Relaxed structures from a DFT study of an adatom of F on free-standing monolayer WS2 (2H) under 2% biaxial compression

They can include metastable forms and reference structures, such as a clean host or a free molecule. Learned potentials proposed many of the starting structures, and made any amorphous part.

A slab (FS72W36, charge +2, net moment 1 μB), relaxed in r2SCAN+rVV10:
109
Lattice="18.6395 0 0 -9.3197 16.1423 0 0 0 19" pbc="T T F"
S 0.004 1.808 7.208
S 3.109 1.792 7.214
S 6.212 1.793 7.209
S 9.32 1.797 7.21
S 12.428 1.792 7.213
S 15.528 1.806 7.208
S -1.551 4.487 7.211
S 1.555 4.486 7.21
S 4.662 4.485 7.21
S 7.769 4.482 7.209
S 10.87 4.482 7.21
S 13.977 4.489 7.212
S -3.109 7.174 7.208
S 0.001 7.177 7.209
S 3.11 7.172 7.209
S 6.213 7.172 7.21
S 9.32 7.175 7.209
S 12.428 7.173 7.209
S -4.658 9.866 7.208
S -1.551 9.863 7.207
S 1.551 9.863 7.209
S 4.659 9.862 7.21
S 7.769 9.863 7.215
S 10.873 9.859 7.211
S 6.202 12.545 7.208
S 9.331 12.547 7.207
S -6.208 12.552 7.213
S -3.107 12.554 7.208
S 0 12.557 7.208
S 3.105 12.551 7.211
S -7.755 15.24 7.206
S -4.655 15.248 7.211
S -1.551 15.244 7.209
S 1.548 15.245 7.212
S 4.647 15.243 7.207
S 7.768 15.244 7.229
W 0.042 0.024 8.798
W 6.219 0.001 8.797
W 9.317 0.004 8.797
W 15.495 0.022 8.798
W -1.556 2.695 8.799
W 1.558 2.698 8.8
W 4.663 2.693 8.798
W 7.764 2.689 8.796
W 10.875 2.69 8.798
W 13.978 2.699 8.8
W -3.105 5.383 8.797
W 0.002 5.385 8.796
W 3.107 5.38 8.797
W 6.218 5.379 8.796
W 9.319 5.383 8.796
W 12.422 5.381 8.797
W -4.66 8.073 8.795
W -1.556 8.07 8.794
W 1.557 8.069 8.795
W 4.66 8.071 8.797
W 7.766 8.066 8.798
W 10.876 8.067 8.797
W -3.103 10.76 8.794
W -0.001 10.764 8.794
W 3.104 10.756 8.797
W 6.208 10.754 8.8
W 9.327 10.76 8.8
W 12.427 10.755 8.797
W -7.761 13.449 8.799
W -1.555 13.45 8.795
W 1.552 13.449 8.797
W 7.766 13.403 8.798
W -4.654 13.455 8.797
W 4.654 13.452 8.799
W -6.208 16.137 8.8
W 3.099 16.139 8.8
S 7.769 15.244 10.202
S 0.005 1.818 10.39
S 3.113 1.795 10.385
S 6.213 1.793 10.384
S 9.319 1.797 10.384
S 12.424 1.795 10.387
S 15.527 1.816 10.392
S -1.551 4.491 10.384
S 1.555 4.492 10.386
S 4.663 4.487 10.383
S 7.769 4.482 10.383
S 10.87 4.484 10.384
S 13.977 4.494 10.384
S -3.108 7.176 10.383
S 0.001 7.179 10.382
S 3.109 7.173 10.383
S 6.212 7.171 10.384
S 9.321 7.174 10.384
S 12.429 7.173 10.383
S -4.656 9.865 10.383
S -1.551 9.863 10.381
S 1.549 9.863 10.382
S 4.655 9.859 10.386
S 7.768 9.858 10.385
S 10.877 9.856 10.385
S -6.204 12.55 10.382
S 3.102 12.549 10.384
S 6.194 12.539 10.39
S 9.338 12.542 10.393
S -3.106 12.552 10.383
S -0.002 12.555 10.383
S -7.745 15.236 10.392
S -4.65 15.246 10.385
S -1.551 15.243 10.383
S 1.543 15.243 10.384
S 4.638 15.239 10.391
F 7.769 15.242 11.794

A slab (FS72W36, charge +1), relaxed in r2SCAN+rVV10:
109
Lattice="18.6395 0 0 -9.3197 16.1423 0 0 0 19" pbc="T T F"
S 0.004 1.807 7.207
S 3.107 1.794 7.211
S 6.214 1.795 7.206
S 9.32 1.794 7.207
S 12.428 1.793 7.213
S 15.531 1.808 7.208
S -1.553 4.488 7.21
S 1.556 4.488 7.209
S 4.661 4.483 7.206
S 7.767 4.483 7.205
S 10.872 4.482 7.206
S 13.977 4.487 7.209
S -3.107 7.175 7.206
S 0.001 7.176 7.206
S 3.107 7.174 7.206
S 6.214 7.173 7.204
S 9.319 7.172 7.204
S 12.426 7.173 7.205
S -4.658 9.863 7.204
S -1.552 9.865 7.205
S 1.553 9.864 7.206
S 4.657 9.86 7.207
S 7.767 9.863 7.208
S 10.876 9.859 7.205
S 6.203 12.545 7.203
S 9.332 12.544 7.203
S -6.208 12.552 7.208
S -3.104 12.555 7.205
S 0 12.555 7.206
S 3.103 12.553 7.209
S -7.752 15.241 7.205
S -4.654 15.246 7.208
S -1.552 15.246 7.207
S 1.55 15.246 7.209
S 4.649 15.242 7.207
S 7.768 15.246 7.221
W 0.04 0.021 8.796
W 6.217 0.002 8.793
W 9.318 0.001 8.793
W 15.497 0.022 8.796
W -1.552 2.697 8.798
W 1.556 2.7 8.797
W 4.663 2.692 8.793
W 7.767 2.691 8.791
W 10.872 2.691 8.794
W 13.979 2.699 8.798
W -3.109 5.384 8.794
W 0.002 5.385 8.794
W 3.11 5.382 8.792
W 6.214 5.38 8.79
W 9.319 5.379 8.79
W 12.423 5.381 8.792
W -4.66 8.071 8.791
W -1.553 8.072 8.791
W 1.554 8.072 8.792
W 4.661 8.068 8.791
W 7.766 8.068 8.791
W 10.872 8.067 8.79
W -6.211 10.757 8.791
W -3.106 10.761 8.79
W 0 10.762 8.791
W 3.105 10.758 8.793
W 6.207 10.755 8.794
W 9.327 10.754 8.793
W -7.76 13.448 8.794
W 4.656 13.449 8.795
W 7.768 13.407 8.792
W -4.654 13.451 8.792
W -1.552 13.452 8.792
W 1.55 13.452 8.794
W -6.204 16.14 8.796
W 3.1 16.139 8.798
S 7.77 15.242 10.198
S 0.006 1.818 10.387
S 3.113 1.796 10.381
S 6.216 1.795 10.378
S 9.318 1.795 10.379
S 12.422 1.796 10.382
S 15.53 1.817 10.388
S -1.553 4.494 10.38
S 1.558 4.494 10.381
S 4.663 4.485 10.378
S 7.767 4.484 10.376
S 10.87 4.485 10.378
S 13.975 4.493 10.381
S -3.107 7.178 10.378
S 0 7.178 10.378
S 3.107 7.175 10.377
S 6.214 7.172 10.377
S 9.319 7.171 10.376
S 12.425 7.174 10.377
S -4.658 9.863 10.377
S -1.553 9.865 10.376
S 1.552 9.864 10.378
S 4.655 9.858 10.379
S 7.767 9.858 10.378
S 10.879 9.856 10.378
S -6.205 12.549 10.377
S 6.198 12.539 10.384
S 9.339 12.538 10.384
S -3.104 12.553 10.378
S -0.001 12.554 10.378
S 3.101 12.551 10.379
S -7.741 15.236 10.386
S -4.649 15.243 10.38
S -1.553 15.245 10.378
S 1.545 15.244 10.381
S 4.64 15.237 10.386
F 7.775 15.234 11.797

A slab (FS72W36, net moment 1 μB), relaxed in r2SCAN+rVV10:
109
Lattice="18.6395 0 0 -9.3197 16.1423 0 0 0 19" pbc="T T F"
S 6.21 1.799 7.048
S 9.317 1.799 7.046
S 12.424 1.798 7.047
S 15.531 1.8 7.048
S 7.763 4.49 7.048
S 10.87 4.49 7.046
S 13.978 4.49 7.047
S -3.107 7.179 7.049
S 9.317 7.18 7.048
S 12.425 7.18 7.047
S -4.66 9.869 7.047
S -1.553 9.868 7.049
S 10.873 9.869 7.047
S -6.214 12.559 7.049
S -3.107 12.559 7.047
S 0 12.559 7.049
S -4.661 15.249 7.047
S -1.555 15.25 7.047
S 1.55 15.249 7.047
S 4.657 15.249 7.048
S 7.767 15.249 7.046
S -0.002 1.798 7.055
S 3.102 1.799 7.051
S -1.554 4.487 7.052
S 1.551 4.488 7.054
S 4.657 4.489 7.05
S 0 7.178 7.051
S 3.105 7.179 7.053
S 6.21 7.18 7.051
S 1.553 9.869 7.052
S 4.659 9.87 7.054
S 7.763 9.872 7.052
S 3.107 12.559 7.052
S 6.212 12.561 7.056
S 9.319 12.561 7.051
S -7.768 15.248 7.05
W 0.002 0 8.642
W 3.108 0.003 8.634
W 6.212 0.004 8.632
W 9.317 0.005 8.631
W 12.421 0.005 8.632
W 15.525 0.008 8.629
W -1.556 2.694 8.638
W 1.55 2.695 8.639
W 4.658 2.695 8.635
W 7.764 2.695 8.632
W 10.87 2.696 8.631
W 13.976 2.698 8.632
W -3.109 5.386 8.634
W -0.001 5.386 8.637
W 3.105 5.385 8.637
W 6.211 5.386 8.634
W 9.317 5.386 8.632
W 12.424 5.386 8.631
W -4.661 8.076 8.632
W -1.554 8.075 8.635
W 1.552 8.076 8.637
W 4.658 8.076 8.637
W 7.765 8.076 8.635
W 10.872 8.076 8.632
W -6.213 10.765 8.633
W -3.107 10.766 8.633
W -0.001 10.766 8.635
W 3.105 10.766 8.638
W 6.211 10.767 8.64
W 9.321 10.765 8.634
W -7.766 13.455 8.636
W -4.66 13.456 8.633
W -1.554 13.456 8.632
W 1.551 13.457 8.634
W 4.659 13.458 8.639
W 7.77 13.456 8.642
S -0.003 1.801 10.227
S 3.106 1.796 10.221
S 6.212 1.798 10.217
S 9.317 1.799 10.216
S 12.422 1.8 10.216
S 15.526 1.804 10.22
S -1.557 4.49 10.221
S 1.552 4.489 10.223
S 4.659 4.488 10.22
S 7.765 4.488 10.217
S 10.871 4.489 10.216
S 13.976 4.491 10.218
S -3.109 7.179 10.219
S -0.002 7.18 10.222
S 3.105 7.179 10.222
S 6.213 7.179 10.221
S 9.319 7.179 10.218
S 12.424 7.179 10.217
S -4.66 9.869 10.218
S -1.555 9.869 10.219
S 1.551 9.87 10.222
S 4.658 9.869 10.223
S 7.768 9.869 10.221
S 10.874 9.867 10.218
S -6.212 12.558 10.219
S -3.107 12.559 10.218
S -0.002 12.56 10.219
S 3.103 12.561 10.222
S 6.208 12.559 10.227
S 9.326 12.551 10.223
S -7.757 15.248 10.222
S -4.658 15.249 10.218
S 7.783 15.24 10.19
S -1.555 15.25 10.217
S 1.549 15.251 10.218
S 4.651 15.252 10.22
F 8.343 14.922 11.954

A slab (FS72W36, charge +1), relaxed in HSE06:
109
Lattice="18.5744 0 0 -9.2872 16.0859 0 0 0 19" pbc="T T F"
S 0.005 1.801 7.22
S 3.097 1.788 7.225
S 6.193 1.788 7.22
S 9.287 1.788 7.22
S 12.383 1.788 7.225
S 15.476 1.802 7.22
S -1.548 4.473 7.224
S 1.551 4.473 7.222
S 4.645 4.468 7.22
S 7.739 4.467 7.218
S 10.834 4.467 7.219
S 13.928 4.472 7.222
S 3.095 7.149 7.219
S 6.191 7.147 7.218
S 9.286 7.146 7.217
S 12.383 7.148 7.218
S -3.096 7.15 7.22
S 0 7.151 7.22
S -4.641 9.829 7.218
S -1.547 9.83 7.22
S 1.546 9.83 7.219
S 4.64 9.825 7.219
S 7.739 9.828 7.22
S 10.839 9.824 7.218
S -6.186 12.509 7.221
S -3.093 12.511 7.219
S -0.001 12.511 7.22
S 3.092 12.51 7.222
S 6.182 12.501 7.215
S 9.3 12.5 7.215
S -7.724 15.189 7.218
S -4.637 15.193 7.221
S -1.547 15.193 7.22
S 1.544 15.193 7.222
S 4.631 15.19 7.219
S 7.74 15.193 7.245
W 0.043 0.023 8.805
W 6.195 0.001 8.802
W 9.286 0.001 8.802
W 15.439 0.024 8.805
W -1.547 2.687 8.805
W 1.551 2.691 8.806
W 4.647 2.682 8.802
W 7.74 2.681 8.801
W 10.833 2.682 8.802
W 13.93 2.69 8.805
W -3.098 5.366 8.802
W 0.002 5.366 8.803
W 3.099 5.364 8.802
W 6.192 5.361 8.8
W 9.286 5.361 8.799
W 12.38 5.363 8.801
W -4.644 8.042 8.799
W -1.548 8.044 8.801
W 1.548 8.044 8.801
W 4.644 8.04 8.8
W 7.739 8.039 8.799
W 10.835 8.039 8.798
W -6.189 10.719 8.799
W -3.095 10.724 8.8
W 0 10.724 8.8
W 3.094 10.721 8.8
W 6.185 10.717 8.8
W 9.295 10.716 8.8
W -7.733 13.401 8.802
W -4.638 13.404 8.801
W -1.547 13.405 8.801
W 1.545 13.405 8.802
W 4.64 13.402 8.801
W 7.741 13.356 8.8
W -6.181 16.083 8.804
W 3.088 16.083 8.805
S 7.742 15.189 10.207
S 0.008 1.814 10.391
S 3.102 1.79 10.384
S 6.194 1.789 10.383
S 9.286 1.789 10.383
S 12.378 1.79 10.384
S 15.474 1.813 10.392
S -1.548 4.478 10.383
S 1.552 4.479 10.384
S 4.646 4.47 10.382
S 7.74 4.468 10.381
S 10.833 4.47 10.382
S 13.926 4.478 10.384
S 6.192 7.147 10.38
S 9.287 7.147 10.38
S 12.382 7.15 10.38
S -3.096 7.153 10.382
S 0 7.153 10.382
S 3.096 7.15 10.381
S -4.642 9.829 10.38
S -1.548 9.831 10.381
S 1.546 9.83 10.382
S 4.639 9.823 10.381
S 7.74 9.823 10.379
S 10.841 9.821 10.38
S -6.183 12.505 10.38
S -3.093 12.509 10.382
S -0.001 12.51 10.382
S 3.09 12.507 10.381
S 6.174 12.492 10.386
S 9.308 12.49 10.386
S -7.711 15.182 10.389
S -4.632 15.19 10.383
S -1.547 15.192 10.382
S 1.539 15.191 10.384
S 4.62 15.183 10.389
F 7.744 15.182 11.785

A slab (FS72W36, net moment 1 μB), relaxed in HSE06:
109
Lattice="18.5744 0 0 -9.2872 16.0859 0 0 0 19" pbc="T T F"
S 3.093 1.787 7.045
S 6.191 1.787 7.041
S 9.287 1.787 7.039
S 12.384 1.787 7.041
S 15.48 1.788 7.044
S -1.546 4.466 7.046
S 1.548 4.466 7.046
S 4.643 4.468 7.043
S 7.739 4.469 7.04
S 10.835 4.468 7.039
S 13.932 4.469 7.041
S -3.094 7.148 7.042
S 0.002 7.148 7.044
S 3.097 7.149 7.045
S 6.191 7.15 7.043
S 12.384 7.149 7.04
S 9.287 7.15 7.041
S -4.642 9.83 7.041
S -1.546 9.829 7.042
S 1.55 9.829 7.044
S 4.645 9.831 7.047
S 7.739 9.833 7.045
S 10.837 9.83 7.041
S -6.191 12.511 7.043
S -3.094 12.51 7.041
S 0.002 12.51 7.042
S 3.099 12.511 7.046
S 9.288 12.513 7.047
S -7.74 15.191 7.047
S -4.643 15.191 7.041
S -1.547 15.191 7.04
S 1.548 15.191 7.041
S 4.644 15.191 7.044
S 7.743 15.19 7.048
S 0 1.785 7.051
S 6.194 12.512 7.052
W 6.193 -0.001 8.621
W 9.287 0 8.62
W 12.38 0 8.622
W 15.473 0.003 8.623
W -1.548 2.68 8.628
W 1.548 2.681 8.628
W 4.644 2.68 8.623
W 7.739 2.681 8.62
W 10.835 2.681 8.62
W 13.929 2.683 8.622
W -3.095 5.362 8.623
W 0.001 5.362 8.626
W 3.097 5.361 8.625
W 6.192 5.362 8.622
W 9.287 5.362 8.62
W 12.383 5.362 8.62
W -4.642 8.042 8.621
W -1.547 8.042 8.623
W 1.549 8.042 8.625
W 4.645 8.042 8.625
W 7.74 8.043 8.623
W 10.836 8.042 8.62
W -6.189 10.722 8.622
W -3.094 10.723 8.621
W 0.001 10.723 8.623
W 3.096 10.723 8.626
W 6.192 10.724 8.629
W 9.291 10.722 8.624
W -7.736 13.403 8.627
W -4.641 13.404 8.622
W -1.547 13.404 8.621
W 1.548 13.405 8.623
W 4.644 13.405 8.629
W 7.745 13.402 8.636
W -9.282 16.082 8.636
W -6.188 16.084 8.624
S 0.001 1.793 10.212
S 3.099 1.785 10.205
S 6.193 1.786 10.201
S 9.287 1.787 10.2
S 12.381 1.789 10.201
S 15.474 1.794 10.206
S -1.549 4.47 10.206
S 1.549 4.469 10.207
S 4.645 4.467 10.204
S 7.741 4.468 10.201
S 10.835 4.468 10.2
S 13.929 4.47 10.202
S -3.096 7.149 10.202
S 0 7.15 10.205
S 3.097 7.149 10.205
S 6.193 7.148 10.204
S 9.289 7.148 10.201
S 12.384 7.149 10.2
S -4.642 9.829 10.201
S -1.547 9.83 10.202
S 1.548 9.83 10.205
S 4.643 9.828 10.207
S 7.743 9.828 10.206
S 10.839 9.827 10.203
S -6.187 12.508 10.204
S -3.094 12.51 10.202
S 0 12.511 10.203
S 3.094 12.511 10.206
S 6.187 12.508 10.213
S 9.297 12.501 10.209
S -7.725 15.189 10.209
S -4.639 15.191 10.202
S -1.547 15.192 10.201
S 1.545 15.193 10.202
S 4.635 15.193 10.206
S 7.755 15.183 10.183
F 8.261 14.893 11.961

A slab (FS72W36, charge -1), relaxed in r2SCAN+rVV10:
109
Lattice="18.6395 0 0 -9.3197 16.1423 0 0 0 19" pbc="T T F"
S 0 1.788 7.049
S 3.102 1.795 7.039
S 6.212 1.792 7.041
S 9.321 1.792 7.043
S 12.429 1.792 7.044
S 15.538 1.795 7.042
S -1.552 4.482 7.046
S 1.551 4.482 7.045
S 4.659 4.484 7.042
S 7.766 4.484 7.043
S 10.875 4.484 7.044
S 13.982 4.484 7.044
S -3.106 7.174 7.045
S 0 7.174 7.045
S 3.106 7.175 7.044
S 6.212 7.175 7.042
S 9.32 7.175 7.043
S 12.428 7.175 7.044
S -4.661 9.867 7.046
S -1.554 9.865 7.045
S 1.554 9.865 7.044
S 4.661 9.867 7.045
S 7.763 9.867 7.04
S 10.876 9.867 7.04
S -6.219 12.557 7.048
S -3.109 12.554 7.045
S 0 12.554 7.044
S 3.11 12.554 7.046
S 6.219 12.558 7.048
S 9.32 12.564 7.043
S -7.775 15.24 7.043
S -4.661 15.24 7.039
S -1.553 15.243 7.043
S 1.555 15.244 7.044
S 4.662 15.241 7.042
S 7.775 15.24 7.044
W -1.551 2.688 8.631
W 1.552 2.687 8.629
W 4.658 2.689 8.624
W 7.766 2.689 8.626
W 10.874 2.689 8.628
W 13.983 2.689 8.627
W -3.105 5.38 8.629
W 0 5.381 8.63
W 3.106 5.38 8.627
W 6.212 5.381 8.627
W 9.32 5.381 8.627
W 12.428 5.381 8.629
W -4.66 8.072 8.629
W -1.553 8.071 8.629
W 1.553 8.071 8.628
W 4.66 8.072 8.628
W 7.766 8.073 8.625
W 10.873 8.073 8.626
W -6.215 10.764 8.63
W -3.107 10.761 8.63
W 0 10.761 8.629
W 3.107 10.761 8.629
W 6.215 10.764 8.629
W 9.319 10.771 8.617
W -4.663 13.451 8.629
W -1.554 13.451 8.628
W 1.555 13.451 8.629
W 4.664 13.452 8.63
W 7.776 13.457 8.642
W 10.864 13.457 8.642
W -6.221 16.138 8.616
W -3.109 16.14 8.624
W 0 16.14 8.628
W 3.11 16.14 8.627
W 6.222 16.137 8.619
W 9.32 16.132 8.641
S 0.001 1.788 10.22
S 3.104 1.783 10.209
S 6.21 1.791 10.209
S 9.32 1.792 10.211
S 12.43 1.792 10.211
S 15.537 1.784 10.211
S -1.552 4.482 10.214
S 1.554 4.482 10.213
S 4.659 4.481 10.211
S 7.766 4.483 10.211
S 10.873 4.484 10.212
S 13.981 4.482 10.213
S -3.107 7.174 10.214
S 0 7.174 10.214
S 3.107 7.174 10.212
S 6.214 7.176 10.211
S 9.319 7.177 10.21
S 12.425 7.177 10.213
S -4.662 9.866 10.214
S -1.553 9.865 10.214
S 1.553 9.864 10.214
S 4.662 9.866 10.213
S 7.773 9.872 10.209
S 10.865 9.872 10.209
S -6.218 12.557 10.219
S -3.109 12.556 10.213
S 0 12.555 10.213
S 3.109 12.556 10.214
S 6.219 12.557 10.219
S 9.32 12.566 10.234
S -7.774 15.24 10.232
S -4.67 15.247 10.208
S -1.556 15.245 10.211
S 1.556 15.245 10.212
S 4.671 15.246 10.21
S 7.777 15.239 10.233
F 9.328 14.341 11.961

A slab (FS72W36, charge -1), relaxed in r2SCAN+rVV10:
109
Lattice="18.6395 0 0 -9.3197 16.1423 0 0 0 19" pbc="T T F"
S 0 1.794 6.952
S 3.104 1.792 6.967
S 6.214 1.793 6.971
S 9.32 1.793 6.974
S 12.427 1.792 6.971
S 15.536 1.792 6.967
S -1.552 4.483 6.968
S 1.553 4.484 6.968
S 4.659 4.485 6.972
S 7.767 4.484 6.975
S 10.874 4.484 6.975
S 13.981 4.485 6.972
S -3.106 7.174 6.974
S 0 7.175 6.972
S 3.106 7.174 6.974
S 6.213 7.175 6.975
S 9.32 7.175 6.976
S 12.427 7.175 6.975
S -4.659 9.865 6.974
S -1.553 9.864 6.974
S 1.553 9.864 6.974
S 4.66 9.865 6.974
S 7.766 9.865 6.972
S 10.874 9.865 6.972
S -6.213 12.555 6.968
S -3.105 12.554 6.972
S 0 12.554 6.974
S 3.106 12.554 6.972
S 6.214 12.555 6.968
S 9.32 12.558 6.968
S -7.765 15.244 6.95
S -4.66 15.245 6.967
S -1.553 15.245 6.973
S 1.554 15.245 6.973
S 4.66 15.245 6.967
S 7.766 15.244 6.95
W 0 -0.001 8.542
W -1.541 2.685 8.548
W 1.542 2.685 8.548
W -7.764 13.466 8.548
W 7.764 13.466 8.548
W -6.223 16.133 8.546
W 6.224 16.133 8.546
W 6.21 -0.001 8.555
W 9.32 -0.001 8.558
W 12.43 -0.001 8.555
W 4.658 2.689 8.552
W 7.765 2.689 8.558
W 10.875 2.689 8.558
W 13.982 2.689 8.552
W -3.104 5.378 8.556
W 0 5.38 8.554
W 3.105 5.378 8.556
W 6.212 5.38 8.558
W 9.32 5.381 8.56
W 12.429 5.38 8.558
W -4.659 8.072 8.559
W -1.552 8.071 8.558
W 1.553 8.071 8.558
W 4.659 8.072 8.559
W 7.766 8.073 8.559
W 10.874 8.073 8.559
W -6.214 10.765 8.556
W -3.106 10.762 8.558
W 0 10.761 8.559
W 3.107 10.762 8.558
W 6.214 10.765 8.556
W 9.32 10.765 8.553
W -4.66 13.452 8.553
W -1.554 13.451 8.558
W 1.554 13.451 8.558
W 4.661 13.452 8.553
S 0 1.766 10.144
S 3.097 1.787 10.132
S 6.208 1.792 10.14
S 9.32 1.793 10.142
S 12.433 1.792 10.14
S 15.543 1.787 10.132
S -1.548 4.474 10.138
S 1.549 4.474 10.138
S 4.656 4.479 10.14
S 7.765 4.483 10.143
S 10.875 4.483 10.143
S 13.984 4.479 10.14
S -3.105 7.171 10.142
S 0 7.171 10.142
S 3.106 7.171 10.142
S 6.213 7.175 10.143
S 9.32 7.176 10.143
S 12.427 7.174 10.143
S -4.661 9.868 10.142
S -1.553 9.864 10.143
S 1.554 9.864 10.143
S 4.662 9.868 10.142
S 7.769 9.871 10.141
S 10.872 9.871 10.141
S -6.219 12.565 10.138
S -3.11 12.557 10.141
S 0 12.556 10.143
S 3.11 12.557 10.141
S 6.219 12.565 10.138
S 9.32 12.568 10.134
S -4.671 15.246 10.137
S -1.556 15.245 10.142
S 1.557 15.245 10.142
S 4.671 15.246 10.137
S -7.79 15.259 10.147
S 7.791 15.259 10.147
F 9.326 16.075 12.05

A slab (FS72W36, charge -1), relaxed in HSE06:
109
Lattice="18.5744 0 0 -9.2872 16.0859 0 0 0 19" pbc="T T F"
S 3.092 1.79 7.045
S 6.191 1.787 7.048
S 9.288 1.786 7.05
S 12.384 1.787 7.048
S 15.483 1.79 7.044
S 7.738 4.469 7.05
S 10.836 4.469 7.049
S 9.287 7.15 7.048
S 7.735 9.832 7.045
S 10.839 9.832 7.044
S 9.287 12.521 7.045
S -7.747 15.187 7.045
S -4.643 15.187 7.045
S 4.644 15.187 7.045
S 7.748 15.187 7.045
S 0 1.783 7.052
S -1.546 4.468 7.053
S 1.546 4.468 7.053
S 4.642 4.47 7.051
S 13.933 4.47 7.05
S -3.094 7.151 7.054
S 0 7.15 7.056
S 3.094 7.15 7.055
S 6.189 7.15 7.05
S 12.385 7.151 7.05
S -4.643 9.832 7.053
S -1.547 9.83 7.056
S 1.547 9.83 7.056
S 4.643 9.832 7.054
S -6.195 12.513 7.052
S -3.097 12.51 7.053
S 0 12.509 7.055
S 3.097 12.509 7.053
S 6.196 12.513 7.052
S -1.548 15.19 7.05
S 1.548 15.19 7.05
W 6.189 -0.002 8.627
W 9.287 -0.001 8.63
W 12.386 -0.002 8.626
W -1.546 2.679 8.63
W 1.547 2.679 8.63
W 4.641 2.68 8.627
W 7.739 2.68 8.628
W 10.836 2.68 8.628
W 13.934 2.68 8.626
W -3.094 5.362 8.632
W 0 5.362 8.635
W 3.095 5.362 8.633
W 6.191 5.363 8.63
W 9.287 5.363 8.628
W 12.384 5.363 8.63
W -4.643 8.044 8.632
W -1.548 8.043 8.636
W 1.548 8.043 8.636
W 4.644 8.044 8.633
W 7.739 8.046 8.627
W 10.835 8.046 8.627
W -6.193 10.726 8.63
W -3.096 10.724 8.635
W 0 10.724 8.636
W 3.096 10.724 8.635
W 6.193 10.726 8.63
W 9.287 10.733 8.616
W -4.647 13.405 8.63
W -1.549 13.404 8.632
W 1.549 13.404 8.633
W 4.647 13.405 8.63
W 7.748 13.41 8.639
W 10.827 13.41 8.639
W -6.199 16.082 8.616
W 6.2 16.081 8.616
W 9.287 16.076 8.638
S 0 1.781 10.213
S 3.092 1.776 10.205
S 6.189 1.786 10.206
S 9.288 1.787 10.208
S 12.386 1.786 10.206
S 15.483 1.776 10.204
S -1.548 4.464 10.212
S 1.548 4.464 10.212
S 4.643 4.465 10.21
S 7.74 4.468 10.208
S 10.835 4.468 10.208
S 13.932 4.465 10.209
S -3.097 7.148 10.213
S 0 7.148 10.216
S 3.097 7.148 10.214
S 6.194 7.151 10.21
S 9.287 7.152 10.206
S 12.38 7.152 10.209
S -4.648 9.833 10.212
S -1.549 9.831 10.216
S 1.549 9.831 10.216
S 4.648 9.832 10.212
S 7.747 9.839 10.205
S 10.827 9.839 10.205
S -6.197 12.514 10.213
S -3.1 12.514 10.212
S 0 12.513 10.214
S 3.1 12.514 10.212
S 6.198 12.515 10.213
S 9.287 12.522 10.225
S -7.748 15.187 10.224
S -4.655 15.195 10.205
S -1.551 15.194 10.209
S 1.552 15.194 10.209
S 4.656 15.195 10.204
S 7.748 15.187 10.224
F 9.287 14.297 11.956

A slab (FS72W36, charge -2, net moment 1 μB), relaxed in r2SCAN+rVV10:
109
Lattice="18.6395 0 0 -9.3197 16.1423 0 0 0 19" pbc="T T F"
S -0.008 1.788 7.015
S 3.105 1.788 7.009
S 6.218 1.789 7.003
S 9.316 1.788 7.008
S 12.427 1.795 7.004
S 15.541 1.788 7.013
S -1.554 4.482 7.015
S 1.549 4.485 7.01
S 4.657 4.481 7.013
S 7.765 4.482 7.01
S 10.881 4.48 7.001
S 13.981 4.482 7.006
S -3.098 7.171 7.008
S -0.006 7.17 7.012
S 3.104 7.181 7.006
S 6.212 7.175 7.011
S 9.319 7.172 7.014
S 12.428 7.174 7.011
S -4.659 9.863 7.018
S -1.554 9.863 7.016
S 1.559 9.862 7.006
S 4.654 9.864 7.008
S 7.766 9.873 7.004
S 10.874 9.866 7.012
S -6.213 12.563 7.009
S -3.106 12.555 7.016
S -0.002 12.552 7.019
S 3.106 12.556 7.015
S 6.215 12.557 7.003
S 9.319 12.557 7.007
S -7.767 15.246 7.013
S -4.666 15.242 7.011
S 1.555 15.243 7.015
S 4.663 15.246 7.02
S -1.554 15.251 7.008
S 7.766 15.255 7.012
W 3.103 0 8.599
W 6.213 0.002 8.598
W 12.425 0.008 8.599
W 15.543 0.005 8.611
W 1.547 2.687 8.587
W 4.666 2.678 8.594
W 7.765 2.688 8.595
W 10.876 2.692 8.593
W 13.988 2.684 8.587
W 17.084 2.685 8.611
W -3.106 5.382 8.599
W 0 5.377 8.599
W 3.101 5.389 8.594
W 6.213 5.381 8.594
W 9.329 5.368 8.594
W 12.427 5.378 8.593
W -4.651 8.059 8.598
W -1.554 8.071 8.6
W 1.553 8.074 8.598
W 4.658 8.07 8.595
W 7.762 8.082 8.594
W 10.876 8.072 8.595
W 0.009 10.748 8.601
W -6.217 10.772 8.598
W -3.105 10.762 8.6
W 3.105 10.762 8.598
W 6.214 10.767 8.594
W 9.32 10.763 8.594
W 4.668 13.444 8.599
W -7.766 13.455 8.599
W -4.66 13.45 8.6
W -1.558 13.462 8.6
W 1.554 13.452 8.6
W 7.766 13.462 8.588
W 0 16.14 8.598
W 9.315 16.14 8.61
S -0.008 1.787 10.2
S 3.097 1.795 10.178
S 6.217 1.792 10.188
S 9.318 1.792 10.183
S 12.435 1.801 10.183
S 15.541 1.788 10.201
S -1.554 4.482 10.191
S 1.551 4.475 10.178
S 4.657 4.48 10.175
S 7.766 4.483 10.178
S 10.881 4.48 10.185
S 13.979 4.472 10.181
S -3.101 7.169 10.191
S -0.003 7.169 10.187
S 3.106 7.178 10.186
S 6.213 7.174 10.178
S 9.318 7.171 10.174
S 12.426 7.17 10.18
S -4.662 9.862 10.18
S -1.554 9.863 10.186
S 1.561 9.861 10.193
S 4.658 9.864 10.184
S 7.766 9.873 10.183
S 10.871 9.866 10.18
S -6.216 12.562 10.189
S -3.107 12.555 10.185
S -0.002 12.552 10.182
S 3.108 12.555 10.184
S 6.225 12.56 10.185
S 9.31 12.56 10.18
S -7.767 15.246 10.192
S -4.666 15.244 10.187
S 1.555 15.246 10.183
S 4.663 15.246 10.185
S -1.554 15.253 10.19
S 7.766 15.256 10.203
F 17.081 0.902 11.999
